DFT results

The reaction O-H* + HfCl4 → O-HfCl3* + HCl at a full inhibitor layer of p-toluidine (bound by toluidine + OH* → C7H8N* + H2O; 4.2 per nm²) on a-HfO2 with a surface OH coverage of 6.7 per nm² (in-plane cell area 1.19 nm², pressure of the gas 10 Pa) was studied in transition-state theory on rev-vdW-DF2//r2SCAN+rVV10 (remark: not checked against measurements; an unconfirmed saddle; one patch of a glass that a learned potential made; other bonds change too; with estimated vibrations), where its log₁₀ of the net reaction rate per surface site (s⁻¹) at 150 °C, side reactions ignored equals -20.7, its log₁₀ of the net reaction rate per surface site (s⁻¹) at 250 °C, side reactions ignored equals -17.0 and its log₁₀ of the net reaction rate per surface site (s⁻¹) at 350 °C, side reactions ignored equals -14.4.

Within transition-state theory on optB88-vdW//r2SCAN+rVV10, the reaction HfCp(NMe2)3 → C11H22HfN3* + H* (by C-H scission; HfCp(NMe2)3 = (cyclopentadienyl)tris(dimethylamido)hafnium) at a full inhibitor layer of butanethiol (bound by BuSH → C4H9S* + ½ H2; 6.1 per nm²), less one molecule per cell, on bare W(110) (1.48 nm² cell, gas at 10 Pa) (remark: not checked against measurements; from a constrained structure, not a true saddle; the final products' energy is unknown; the reference layer relaxed to a lower form; with estimated vibrations) is found to have a log₁₀ of the net reaction rate per surface site (s⁻¹) at 150 °C, side reactions ignored of -59.3, a log₁₀ of the net reaction rate per surface site (s⁻¹) at 250 °C, side reactions ignored of -49.4 and a log₁₀ of the net reaction rate per surface site (s⁻¹) at 350 °C, side reactions ignored of -42.6.

Within transition-state theory on optB88-vdW//r2SCAN+rVV10, the reaction O-H* + Cu(dmap)2 → O-Cu(dmap)* + Hdmap (Cu(dmap)2 = bis(1-dimethylamino-2-propoxo)copper) on a-SiO2 with a surface OH coverage of 4.1 per nm² (in-plane cell area 1.45 nm², pressure of the gas 10 Pa) (remark: r2SCAN+rVV10 missed its lab check on sticking probabilities; no saddle was found; one patch of a glass that a learned potential made; the slab has a lower form) is found to have a log₁₀ of the net reaction rate per surface site (s⁻¹) at 150 °C, side reactions ignored of 3.2, a log₁₀ of the net reaction rate per surface site (s⁻¹) at 250 °C, side reactions ignored of 4.1, a log₁₀ of the net reaction rate per surface site (s⁻¹) at 350 °C, side reactions ignored of 4.1 and a log₁₀ of the net reaction rate per surface site (s⁻¹) at 450 °C, side reactions ignored of 4.1.

Within transition-state theory on optB88-vdW//r2SCAN+rVV10, the reaction Ru(dmbd)(CO)3 → Ru(dmbd)(CO)2* + CO* (Ru(dmbd)(CO)3 = tricarbonyl(2,3-dimethylbutadiene)ruthenium) on Ru(0001), with a full layer of H in fcc hollows (1.01 nm² cell, gas at 10 Pa) (remark: r2SCAN+rVV10 missed its lab check on sticking probabilities; another reaction may be faster; the product can fall back, so it assumes a further step that takes 1 s; the saddle may be that of another motion; with estimated vibrations) is found to have a log₁₀ of the net reaction rate per surface site (s⁻¹) at 150 °C, side reactions ignored of -8.5, a log₁₀ of the net reaction rate per surface site (s⁻¹) at 250 °C, side reactions ignored of -9.2, a log₁₀ of the net reaction rate per surface site (s⁻¹) at 350 °C, side reactions ignored of -9.6 and a log₁₀ of the net reaction rate per surface site (s⁻¹) at 450 °C, side reactions ignored of -9.8.

Within transition-state theory on r2SCAN+rVV10, the reaction [C2H5O]* + MoF6 → F* + [C2H5O]MoF5 at a full inhibitor layer of ethanol (bound by EtOH → C2H5O* + ½ H2; 6.7 per nm²) on bare TiN(100) (1.78 nm² cell, gas at 10 Pa) (remark: not checked against measurements; each molecule is taken to wait as the bound ion; from a constrained structure, not a true saddle; its electronic state is in doubt; other bonds change too; the adsorbed precursor is ionized, so this holds only at about one per cell; the top may be a constrained point on the way into the layer; with estimated vibrations) is found to have a log₁₀ of the net reaction rate per surface site (s⁻¹) at 250 °C, side reactions ignored of 1.2.